[DFT (r2SCAN)] amorphous In-Ga-Zn oxide (In:Ga:Zn = 2:1:2), O atom (bonded to 2 In and 2 Ga; 2.90 Å from the defect) at an O vacancy holding two H (charge +2; as one H on metal and a hydroxyl; the missing O was bonded to 2 In and 1 Zn; nearest metals In at 1.8 Å, Zn at 2.5 Å, Zn at 2.7 Å, In at 2.8 Å and Zn at 3.2 Å) (remark: such values missed their lab check; a learned potential made the glass; the structure isn't a minimum in HSE06; includes a lasting rearrangement of the glass): oxygen-17 quadrupolar coupling C_Q = 2.52 MHz, asymmetry parameter of the nuclear quadrupole interaction = 0.52
[DFT (r2SCAN)] amorphous Ga-Zn oxide (Ga:Zn = 1:1), O atom (bonded to 2 Ga and 1 Zn; 3.10 Å from the defect) at an O vacancy holding one H (charge +1; as H on metal; the missing O was bonded to 1 Ga and 2 Zn; nearest metals Zn at 2.0 Å, Ga at 2.1 Å, Zn at 2.3 Å, Ga at 2.9 Å and Ga at 3.2 Å) (remark: such values missed their lab check; a learned potential made the glass): oxygen-17 quadrupolar coupling C_Q = 5.35 MHz, asymmetry parameter of the nuclear quadrupole interaction = 0.47
[r²SCAN with semicore states] amorphous In-Zn oxide (In:Zn = 2:1), O atom (bonded to 3 In and 1 Zn at 1.98 to 2.33 Å), defect-free, quenched sample 5 (remark: such values missed their lab check; a learned potential made the glass; the sign means little, as η is near 1): oxygen-17 quadrupolar coupling C_Q = -3.01 MHz
[r²SCAN with semicore states] amorphous InZnO_x (In/Zn = 1/3), O atom (bonded to 4 Zn at 1.96 to 2.01 Å), defect-free, quenched sample 7 (remark: such values missed their lab check; a learned potential made the glass): oxygen-17 quadrupolar coupling C_Q = -1.45 MHz
[DFT (r2SCAN)] amorphous InGaZnO4 with a low mass density of 5.24 g cm⁻³, O atom (bonded to 2 In and 2 Zn; 3.78 Å from the defect) at an O vacancy with one H 2.6 Å away (charge -1; as H on metal; the missing O was bonded to 2 In and 2 Zn; the metals nearest to the vacant site are In at 1.6 Å, In at 2.0 Å, Zn at 2.2 Å, Zn at 2.3 Å and Ga at 3.4 Å) (remark: such values missed their lab check; a learned potential made the glass; metals trap two of the electrons, and in HSE06 such forms are almost never as stable as charge +1): oxygen-17 quadrupolar coupling C_Q = 1.78 MHz, asymmetry parameter of the nuclear quadrupole interaction = 0.72
[r²SCAN with semicore states] amorphous InGaO_x (In/Ga = 1/1), O atom (bonded to 2 In and 2 Ga at 1.86 to 2.60 Å), defect-free, quenched sample 5 (remark: such values missed their lab check; a learned potential made the glass): oxygen-17 quadrupolar coupling C_Q = -3.55 MHz
[LAK on r²SCAN geometries] amorphous GaZnO_x (Ga/Zn = 1/2), O atom (bonded to 2 Ga and 1 Zn; 2.87 Å from the defect) at an O vacancy holding one H (charge -1; as H on metal; the missing O was bonded to 1 Ga and 2 Zn; nearest metals Zn at 1.5 Å, Ga at 1.6 Å, Zn at 1.9 Å, Ga at 3.2 Å and Zn at 3.2 Å) (remark: such values missed their lab check; a learned potential made the glass; metals trap two of the electrons, and in HSE06 such forms are almost never as stable as charge +1): oxygen-17 quadrupolar coupling C_Q = 3.75 MHz
[LAK on r²SCAN geometries] amorphous GaZnO_x (Ga/Zn = 2/1), O atom (bonded to 1 Ga and 2 Zn; 3.10 Å from the defect) at an O vacancy (charge +2; the missing O was bonded to 3 Ga; nearest metals Ga at 2.0 Å, Ga at 2.5 Å, Ga at 3.1 Å, Ga at 3.5 Å and Ga at 3.5 Å) (remark: such values missed their lab check; a learned potential made the glass): oxygen-17 quadrupolar coupling C_Q = -4.06 MHz
[r²SCAN with semicore states] amorphous InZnO_x (In/Zn = 1/2), O atom (bonded to 3 In and 1 Zn at 2.03 to 2.24 Å), defect-free, quenched sample 3 (remark: such values missed their lab check; a learned potential made the glass): oxygen-17 quadrupolar coupling C_Q = -2.60 MHz
[DFT (r2SCAN)] amorphous InZnO_x (In/Zn = 1/1), O atom (bonded to 1 In and 3 Zn; 3.41 Å from the defect) at an O vacancy holding one H (charge +1; as H on metal; the missing O was bonded to 1 In and 3 Zn; nearest metals Zn at 2.0 Å, In at 2.2 Å, Zn at 2.3 Å, In at 3.0 Å and Zn at 3.1 Å) (remark: such values missed their lab check; a learned potential made the glass; includes a lasting rearrangement of the glass): oxygen-17 quadrupolar coupling C_Q = 1.92 MHz, asymmetry parameter of the nuclear quadrupole interaction = 0.17
[DFT (r2SCAN)] amorphous mixed oxide of indium, gallium and zinc in the atomic proportions 5:1:3, O atom (bonded to 3 In and 1 Ga; 3.31 Å from the defect) at interstitial H (charge -1; as H on metal; nearest metals Zn at 1.7 Å, Zn at 1.9 Å, In at 2.3 Å, Ga at 2.4 Å and Zn at 3.1 Å) (remark: such values missed their lab check; a learned potential made the glass; usually not the lowest form at this charge): oxygen-17 quadrupolar coupling C_Q = 4.70 MHz, asymmetry parameter of the nuclear quadrupole interaction = 0.39
[DFT (r2SCAN)] amorphous InZnO_x (In/Zn = 1/5), O atom (bonded to 4 Zn; 3.22 Å from the defect) at interstitial H (charge +1; as a hydroxyl; nearest metals In at 2.5 Å, Zn at 2.5 Å, Zn at 2.6 Å, Zn at 2.8 Å and Zn at 2.8 Å) (remark: such values missed their lab check; a learned potential made the glass; includes a lasting rearrangement of the glass): oxygen-17 quadrupolar coupling C_Q = -1.00 MHz, asymmetry parameter of the nuclear quadrupole interaction = 0.77
[DFT (r2SCAN)] amorphous Ga-Zn oxide (Ga:Zn = 5:1), O atom (bonded to 3 Ga; 2.95 Å from the defect) at an O vacancy holding one H (charge +1; as H on metal; the missing O was bonded to 3 Ga; nearest metals Ga at 1.7 Å, Ga at 1.8 Å, Ga at 2.6 Å, Ga at 3.3 Å and Ga at 3.4 Å) (remark: such values missed their lab check; a learned potential made the glass; includes a lasting rearrangement of the glass): oxygen-17 quadrupolar coupling C_Q = 6.03 MHz, asymmetry parameter of the nuclear quadrupole interaction = 0.56
[DFT (r2SCAN)] amorphous mixed oxide of indium, gallium and zinc in the atomic proportions 1:4:1, O atom (bonded to 3 Ga; 3.71 Å from the defect) at an O vacancy (charge +2; the missing O was bonded to 3 In and 1 Ga; nearest metals In at 2.4 Å, In at 2.5 Å, In at 2.5 Å, Ga at 2.5 Å and Ga at 3.2 Å) (remark: such values missed their lab check; a learned potential made the glass; includes a lasting rearrangement of the glass; the sign means little, as η is near 1): oxygen-17 quadrupolar coupling C_Q = -4.41 MHz, asymmetry parameter of the nuclear quadrupole interaction = 0.94
[HSE06 on r²SCAN geometries] amorphous mixed oxide of indium, gallium and zinc in the atomic proportions 1:1:2, O atom (bonded to 2 In, 1 Ga and 1 Zn; 2.40 Å from the defect) at an O vacancy holding two H (charge +2; as one H on metal and a hydroxyl; the missing O was bonded to 1 In, 1 Ga and 2 Zn; nearest metals Zn at 2.0 Å, Zn at 2.0 Å, In at 2.2 Å, Ga at 2.4 Å and Zn at 3.4 Å) (remark: such values missed their lab check; a learned potential made the glass): oxygen-17 quadrupolar coupling C_Q = 4.16 MHz
[HSE06 on r²SCAN geometries] amorphous mixed oxide of indium, gallium and zinc in the atomic proportions 2:1:1, O atom (bonded to 3 In; 3.84 Å from the defect) at interstitial H (charge -1; as a hydroxyl; nearest metals In at 2.4 Å, Ga at 2.5 Å, In at 2.8 Å, In at 2.8 Å and In at 3.2 Å) (remark: such values missed their lab check; a learned potential made the glass; it may ionize in a larger cell; metals trap two of the electrons, and in HSE06 such forms are almost never as stable as charge +1; includes a lasting rearrangement of the glass): oxygen-17 quadrupolar coupling C_Q = 3.95 MHz
[DFT (r2SCAN)] amorphous In-Ga-Zn oxide (In:Ga:Zn = 2:1:3), O atom (bonded to 2 In and 2 Zn; 2.81 Å from the defect) at interstitial H (charge -1; as H on metal; nearest metals Zn at 1.7 Å, Ga at 1.8 Å, In at 2.6 Å, Ga at 3.0 Å and Zn at 3.0 Å) (remark: such values missed their lab check; a learned potential made the glass; usually not the lowest form at this charge): oxygen-17 quadrupolar coupling C_Q = -3.17 MHz, asymmetry parameter of the nuclear quadrupole interaction = 0.57
[LAK on r²SCAN geometries] amorphous mixed oxide of indium, gallium and zinc in the atomic proportions 10:1:1, O atom (bonded to 3 In; 3.83 Å from the defect) at interstitial H (charge -1; as a hydroxyl; nearest metals Ga at 2.7 Å, Zn at 2.7 Å, In at 2.8 Å, In at 3.0 Å and In at 3.2 Å) (remark: such values missed their lab check; a learned potential made the glass; it may ionize in a larger cell; metals trap two of the electrons, and in HSE06 such forms are almost never as stable as charge +1; includes a lasting rearrangement of the glass; the sign means little, as η is near 1): oxygen-17 quadrupolar coupling C_Q = -4.41 MHz
[LAK on r²SCAN geometries] amorphous InZnO_x (In/Zn = 5/1), O atom (bonded to 3 In; 3.27 Å from the defect) at an O vacancy holding two H (charge +2; as one H on metal and a hydroxyl; the missing O was bonded to 3 In; nearest metals In at 1.9 Å, In at 2.2 Å, In at 2.7 Å, In at 3.1 Å and In at 3.3 Å) (remark: such values missed their lab check; a learned potential made the glass): oxygen-17 quadrupolar coupling C_Q = 5.17 MHz
[r²SCAN with semicore states] amorphous-phase Ga2O3, O atom (bonded to 3 Ga at 1.81 to 1.99 Å), defect-free, quenched sample 8 (remark: such values missed their lab check; a learned potential made the glass): oxygen-17 quadrupolar coupling C_Q = 3.57 MHz
[LAK on r²SCAN geometries] amorphous InGaO_x (In/Ga = 2/1), O atom (bonded to 1 In and 2 Ga at 1.83 to 2.12 Å), defect-free, quenched sample 3 (remark: such values missed their lab check; a learned potential made the glass): oxygen-17 quadrupolar coupling C_Q = 4.44 MHz
[LAK on r²SCAN geometries] amorphous mixed oxide of indium, gallium and zinc in the atomic proportions 2:3:1, O atom (bonded to 1 In and 2 Ga at 1.84 to 2.09 Å), defect-free, quenched sample 8 (remark: such values missed their lab check; a learned potential made the glass): oxygen-17 quadrupolar coupling C_Q = 5.03 MHz
[HSE06 on r²SCAN geometries] amorphous InGaO_x (In/Ga = 1/2), O atom (bonded to 1 In and 2 Ga; 2.75 Å from the defect) at interstitial H (charge +1; as a hydroxyl; nearest metals Ga at 2.4 Å, In at 2.6 Å, In at 2.7 Å, In at 3.0 Å and Ga at 3.1 Å) (remark: such values missed their lab check; a learned potential made the glass): oxygen-17 quadrupolar coupling C_Q = 6.53 MHz
[DFT (r2SCAN)] amorphous mixed oxide of indium, gallium and zinc in the atomic proportions 3:2:1, O atom (bonded to 3 In and 1 Zn; to 3 In and 2 Zn without the defect; 1.50 Å from the defect) at an O vacancy (charge +2; the missing O was bonded to 2 In, 1 Ga and 1 Zn; nearest metals Ga at 2.0 Å, In at 2.1 Å, Zn at 2.2 Å, In at 2.2 Å and In at 3.4 Å) (remark: such values missed their lab check; a learned potential made the glass; the sign means little, as η is near 1): oxygen-17 quadrupolar coupling C_Q = -2.76 MHz, asymmetry parameter of the nuclear quadrupole interaction = 0.90
[HSE06 on r²SCAN geometries] amorphous In-Ga oxide (In:Ga = 3:1), O atom (bonded to 4 In; 2.74 Å from the defect) at interstitial H (charge -1; as H on metal; nearest metals In at 1.8 Å, In at 2.1 Å, In at 2.8 Å, In at 2.9 Å and In at 3.5 Å) (remark: such values missed their lab check; a learned potential made the glass; usually not the lowest form at this charge): oxygen-17 quadrupolar coupling C_Q = 3.45 MHz
[HSE06 on r²SCAN geometries] amorphous InGaO_x (In/Ga = 1/5), O atom (bonded to 2 In and 1 Ga; 2.46 Å from the defect) at interstitial H (charge -1; as a hydroxyl; nearest metals Ga at 2.4 Å, In at 2.6 Å, Ga at 2.7 Å, Ga at 2.9 Å and Ga at 2.9 Å) (remark: such values missed their lab check; a learned potential made the glass; metals trap two of the electrons, and in HSE06 such forms are almost never as stable as charge +1): oxygen-17 quadrupolar coupling C_Q = 5.15 MHz
[LAK on r²SCAN geometries] amorphous In-Ga-Zn oxide (In:Ga:Zn = 1:2:1), O atom (bonded to 1 In, 1 Ga and 1 Zn at 1.78 to 2.02 Å), defect-free, quenched sample 6 (remark: such values missed their lab check; a learned potential made the glass): oxygen-17 quadrupolar coupling C_Q = 5.76 MHz
[LAK on r²SCAN geometries] amorphous mixed oxide of indium, gallium and zinc in the atomic proportions 4:2:3, O atom (bonded to 1 In, 1 Ga and 1 Zn; 2.74 Å from the defect) at an O vacancy (charge 0; the missing O was bonded to 2 In and 2 Zn; nearest metals Zn at 1.8 Å, In at 1.9 Å, Zn at 2.1 Å, In at 2.4 Å and Ga at 3.4 Å) (remark: such values missed their lab check; a learned potential made the glass): oxygen-17 quadrupolar coupling C_Q = 4.00 MHz
[LAK on r²SCAN geometries] amorphous mixed oxide of indium, gallium and zinc in the atomic proportions 3:1:2, O atom (bonded to 3 In and 1 Ga; 3.32 Å from the defect) at interstitial H (charge +1; as a hydroxyl; nearest metals Zn at 2.5 Å, In at 2.5 Å, In at 2.8 Å, In at 2.9 Å and Ga at 2.9 Å) (remark: such values missed their lab check; a learned potential made the glass): oxygen-17 quadrupolar coupling C_Q = 3.12 MHz
[DFT (r2SCAN)] amorphous mixed oxide of indium, gallium and zinc in the atomic proportions 3:1:1, O atom (bonded to 1 In and 3 Ga; 3.47 Å from the defect) at interstitial H (charge +1; as a hydroxyl; nearest metals Ga at 2.4 Å, In at 2.6 Å, In at 2.7 Å, Zn at 2.8 Å and In at 3.0 Å) (remark: such values missed their lab check; a learned potential made the glass): oxygen-17 quadrupolar coupling C_Q = -2.85 MHz, asymmetry parameter of the nuclear quadrupole interaction = 0.67